At the HSE06 on r2SCAN geometries level, an O atom (bonded to 2 In and 2 Zn; 3.53 Å from the defect) at an O vacancy holding one H (charge +1; as H on metal; the missing O was bonded to 1 In and 3 Zn; nearest metals In at 1.8 Å, Zn at 2.1 Å, Zn at 2.3 Å, Zn at 3.1 Å and Zn at 3.3 Å) in amorphous In-Zn oxide (In:Zn = 1:1) (remark: such values missed their lab check; a learned potential made the glass; includes a lasting rearrangement of the glass) shows a ¹⁷O C_Q of -3.83 MHz. At the HSE06 on r2SCAN geometries level, an O atom (bonded to 3 In and 1 Zn; to 4 In without the defect; 3.66 Å from the defect) at interstitial H (charge +1; as a hydroxyl; nearest metals Zn at 2.6 Å, In at 2.6 Å, In at 2.7 Å, In at 2.7 Å and In at 2.8 Å) in amorphous In-Ga-Zn-O (In:Ga:Zn = 5:1:3) (remark: such values missed their lab check; a learned potential made the glass; the sign means little, as η is near 1) shows a ¹⁷O C_Q of 2.83 MHz. According to r2SCAN meta-GGA, an O atom (bonded to 1 In, 1 Ga and 1 Zn at 1.83 to 2.15 Å) (the higher in coupling of 2 such) in amorphous InGaZnO₄ quenched at 3 K/ps (pristine, quenched model 6) (remark: such values missed their lab check; a learned potential made the glass) has a ¹⁷O C_Q of 5.41 MHz and an asymmetry parameter of the nuclear quadrupole interaction of 0.58. According to LAK on r2SCAN geometries, an O atom (bonded to 2 In and 2 Zn; 3.83 Å from the defect) at an O vacancy holding one H (charge -1; as H on metal; the missing O was bonded to 4 Zn; nearest metals Zn at 1.7 Å, Zn at 1.8 Å, Zn at 1.9 Å, Zn at 2.1 Å and Zn at 3.2 Å) in amorphous indium-zinc oxide (1:5 In:Zn) (remark: such values missed their lab check; a learned potential made the glass; it may ionize in a larger cell; metals trap two of the electrons, and in HSE06 such forms are almost never as stable as charge +1) has a ¹⁷O C_Q of 2.42 MHz. At the HSE06 on r2SCAN geometries level, an O atom (bonded to 2 Ga and 1 Zn; 2.99 Å from the defect) at interstitial H (charge +1; as a hydroxyl; nearest metals Zn at 2.4 Å, Zn at 2.4 Å, Zn at 2.4 Å, Zn at 2.7 Å and Ga at 2.7 Å) in amorphous Ga-Zn oxide (Ga:Zn = 1:1) (remark: such values missed their lab check; a learned potential made the glass) shows a ¹⁷O C_Q of 3.29 MHz. According to HSE06 on r2SCAN geometries, an O atom (bonded to 1 Ga and 2 Zn; 2.77 Å from the defect) at interstitial H (charge +1; as a hydroxyl; nearest metals Zn at 2.3 Å, Zn at 2.4 Å, Ga at 2.5 Å, Zn at 2.6 Å and Ga at 2.7 Å) in amorphous In-Ga-Zn-O (In:Ga:Zn = 1:3:6) (remark: such values missed their lab check; a learned potential made the glass) has a ¹⁷O C_Q of 4.07 MHz. According to r2SCAN meta-GGA, an O atom (neighbours Ga at 1.83 Å (which has 4 O), Ga at 1.89 Å (4 O), Ga at 1.99 Å (5 O); 2.67 Å from the defect) at interstitial H (charge -1; as H on metal; nearest metals In at 1.8 Å, Ga at 1.9 Å, Ga at 2.6 Å, In at 2.7 Å and Ga at 3.2 Å) in amorphous indium-gallium oxide (1:2 In:Ga) (remark: such values missed their lab check; a learned potential made the glass; usually not the lowest form at this charge) has a ¹⁷O C_Q of 6.25 MHz and an asymmetry parameter of the nuclear quadrupole interaction of 0.36. According to LAK on r2SCAN geometries, an O atom (bonded to 3 In and 1 Zn; 2.25 Å from the defect) at interstitial H (charge -1; as H on metal; nearest metals In at 1.7 Å, Zn at 1.8 Å, In at 2.1 Å, In at 3.3 Å and In at 3.4 Å) in amorphous indium-zinc oxide (2:1 In:Zn) (remark: such values missed their lab check; a learned potential made the glass; usually not the lowest form at this charge) has a ¹⁷O C_Q of 1.51 MHz. According to LAK on r2SCAN geometries, an O atom (bonded to 3 Ga; 3.68 Å from the defect) at interstitial H (charge +1; as a hydroxyl; nearest metals Zn at 2.4 Å, Ga at 2.6 Å, In at 2.7 Å, Ga at 2.9 Å and Ga at 3.3 Å) in amorphous In-Ga-Zn oxide (In:Ga:Zn = 1:4:1) (remark: such values missed their lab check; a learned potential made the glass) has a ¹⁷O C_Q of 5.45 MHz. At the HSE06 on r2SCAN geometries level, an O atom (bonded to 2 Ga and 2 Zn; 2.88 Å from the defect) at interstitial H (charge -1; as H on metal; nearest metals Ga at 1.6 Å, Ga at 2.6 Å, Ga at 2.7 Å, Ga at 2.8 Å and Zn at 2.9 Å) in amorphous Ga-Zn oxide (Ga:Zn = 5:1) (remark: such values missed their lab check; a learned potential made the glass; usually not the lowest form at this charge) shows a ¹⁷O C_Q of -3.49 MHz. At the LAK on r2SCAN geometries level, an O atom (bonded to 1 Ga and 3 Zn; 2.46 Å from the defect) at an O vacancy (charge 0; the missing O was bonded to 1 Ga and 2 Zn; nearest metals Ga at 1.5 Å, Zn at 1.5 Å, Zn at 1.9 Å, Ga at 3.0 Å and Zn at 3.3 Å) in amorphous gallium-zinc oxide (1:2 Ga:Zn) (remark: such values missed their lab check; a learned potential made the glass) shows a ¹⁷O C_Q of -2.74 MHz. According to r2SCAN meta-GGA, an O atom (bonded to 4 In and 1 Zn at 2.08 to 2.53 Å) in amorphous In-Ga-Zn-O (In:Ga:Zn = 4:1:1) (pristine, quenched model 5) (remark: such values missed their lab check; a learned potential made the glass) has a ¹⁷O C_Q of -0.96 MHz and an asymmetry parameter of the nuclear quadrupole interaction of 0.49. According to HSE06 on r2SCAN geometries, an O atom (bonded to 1 In, 2 Ga and 1 Zn at 1.86 to 2.23 Å) in amorphous In-Ga-Zn-O (In:Ga:Zn = 1:2:1) (pristine, quenched model 5) (remark: such values missed their lab check; a learned potential made the glass) has a ¹⁷O C_Q of 4.56 MHz. At the LAK on r2SCAN geometries level, an O atom (bonded to 4 In; 3.35 Å from the defect) at an O vacancy holding two H (charge 0; as two H on metals; the missing O was bonded to 4 In; nearest metals In at 2.1 Å, In at 2.2 Å, In at 2.4 Å, In at 2.9 Å and In at 3.9 Å) in am-In₂O₃ (remark: such values missed their lab check; a learned potential made the glass; the sign means little, as η is near 1) shows a ¹⁷O C_Q of 2.09 MHz. At the HSE06 on r2SCAN geometries level, an O atom (bonded to 3 In and 1 Zn at 2.02 to 2.63 Å) in amorphous In-Zn oxide (In:Zn = 5:1) (defect-free, quenched sample 5) (remark: such values missed their lab check; a learned potential made the glass) shows a ¹⁷O C_Q of 3.33 MHz. According to LAK on r2SCAN geometries, an O atom (bonded to 1 In and 3 Ga; to 1 In and 2 Ga without the defect; 2.59 Å from the defect) at interstitial H (charge -1; as H on metal; nearest metals Ga at 1.9 Å, Ga at 2.0 Å, In at 2.0 Å, Zn at 2.6 Å and In at 3.3 Å) in amorphous In-Ga-Zn-O (In:Ga:Zn = 2:3:1) (remark: such values missed their lab check; a learned potential made the glass; usually not the lowest form at this charge) has a ¹⁷O C_Q of -3.21 MHz. According to LAK on r2SCAN geometries, an O atom (bonded to 1 In and 2 Ga; to 2 In and 2 Ga without the defect; 3.93 Å from the defect) at interstitial H (charge -1; as a hydroxyl; nearest metals Ga at 2.5 Å, In at 2.6 Å, In at 2.7 Å, Ga at 2.8 Å and In at 3.5 Å) in amorphous indium-gallium oxide (2:1 In:Ga) (remark: such values missed their lab check; a learned potential made the glass; it may ionize in a larger cell; metals trap two of the electrons, and in HSE06 such forms are almost never as stable as charge +1) has a ¹⁷O C_Q of 3.80 MHz. At the HSE06 on r2SCAN geometries level, an O atom (bonded to 3 Ga; 2.89 Å from the defect) at interstitial H (charge -1; as H on metal; nearest metals Ga at 1.5 Å, Ga at 2.6 Å, Ga at 2.6 Å, Ga at 2.7 Å and Ga at 3.4 Å) in am-Ga₂O₃ (remark: such values missed their lab check; a learned potential made the glass; usually not the lowest form at this charge) shows a ¹⁷O C_Q of 5.94 MHz. At the LAK on r2SCAN geometries level, an O atom (bonded to 2 In, 1 Ga and 1 Zn; 2.66 Å from the defect) at an O vacancy holding two H (charge 0; as two H on metals; the missing O was bonded to 2 In and 2 Zn; nearest metals In at 2.2 Å, In at 2.2 Å, Zn at 2.4 Å, Zn at 3.1 Å and Zn at 3.1 Å) in amorphous In-Ga-Zn-O (In:Ga:Zn = 2:1:3) (remark: such values missed their lab check; a learned potential made the glass) shows a ¹⁷O C_Q of -2.49 MHz. According to r2SCAN meta-GGA, an O atom (bonded to 1 In and 2 Ga at 1.88 to 2.10 Å) in amorphous In-Ga oxide (In:Ga = 1:5) (defect-free, quenched sample 3) (remark: such values missed their lab check; a learned potential made the glass) has a ¹⁷O C_Q of 6.77 MHz and an asymmetry parameter of the nuclear quadrupole interaction of 0.28. At the HSE06 on r2SCAN geometries level, an O atom (bonded to 2 In and 2 Ga; to 2 In and 1 Ga without the defect; 3.15 Å from the defect) at an O vacancy holding one H (charge -1; as H on metal; the missing O was bonded to 2 In, 1 Ga and 1 Zn; nearest metals Ga at 2.1 Å, In at 2.1 Å, Zn at 2.5 Å, In at 2.5 Å and In at 3.6 Å) in amorphous In-Ga-Zn oxide (In:Ga:Zn = 3:2:1) (remark: such values missed their lab check; a learned potential made the glass; metals trap two of the electrons, and in HSE06 such forms are almost never as stable as charge +1; includes a lasting rearrangement of the glass) shows a ¹⁷O C_Q of 3.34 MHz. At the HSE06 on r2SCAN geometries level, an O atom (bonded to 3 In and 1 Zn; to 2 In and 1 Zn without the defect; 3.20 Å from the defect) at an O vacancy with one H 2.6 Å away (charge -1; as H on metal; the missing O was bonded to 1 In, 1 Ga and 2 Zn; the metals nearest to the vacant site are Ga at 1.6 Å, In at 1.7 Å, Zn at 2.2 Å, Zn at 2.3 Å and Zn at 3.6 Å) in amorphous In-Ga-Zn-O (In:Ga:Zn = 2:1:1) (remark: such values missed their lab check; a learned potential made the glass; metals trap two of the electrons, and in HSE06 such forms are almost never as stable as charge +1) shows a ¹⁷O C_Q of 4.39 MHz. According to LAK on r2SCAN geometries, an O atom (bonded to 4 Zn; 3.07 Å from the defect) at an O vacancy holding one H (charge -1; as H on metal; the missing O was bonded to 1 Ga and 2 Zn; nearest metals Zn at 1.4 Å, Ga at 1.8 Å, Zn at 2.0 Å, Zn at 3.4 Å and In at 3.6 Å) in amorphous In-Ga-Zn oxide (In:Ga:Zn = 1:1:4) (remark: such values missed their lab check; a learned potential made the glass; it may ionize in a larger cell; metals trap two of the electrons, and in HSE06 such forms are almost never as stable as charge +1) has a ¹⁷O C_Q of 2.18 MHz. At the HSE06 on r2SCAN geometries level, an O atom (bonded to 1 In and 3 Zn at 1.90 to 2.17 Å) in amorphous indium-zinc oxide (1:3 In:Zn) (pristine, quenched model 5) (remark: such values missed their lab check; a learned potential made the glass) shows a ¹⁷O C_Q of 1.09 MHz.